{"formula": "SiGe₃O₈", "sg": "P3m1", "xc": "PBEsol", "remark": "doubtful: the cell and its end members may not have kept one structure", "energy of mixing from SiO2 and GeO2 in the P63/mmc structure [meV/atom]": 8.988}
{"formula": "Si₃GeO₈", "sg": "P3m1", "xc": "PBE", "remark": "doubtful: the cell and its end members may not have kept one structure", "energy of mixing from SiO2 and GeO2 in the P63/mmc structure [meV/atom]": 12.14}
{"formula": "SiGeO₄", "sg": "P6₃mc", "xc": "SevenNet-l3i5 (machine-learned potential)", "remark": "doubtful: the cell and its end members may not have kept one structure", "energy of mixing from SiO2 and GeO2 in the P63/mmc structure [meV/atom]": 1.649}